crystal, symmetry, method, remark, mixing enthalpy with respect to I4/mmm Cs2RuF2Br4 and I4/mmm Cs2RuF2I4 [meV per atom]
Cs2RuF2I2Br2, "Fmmm, orthorhombic", HSE, doubtful: the cell and its end members may not have kept one structure, 2.630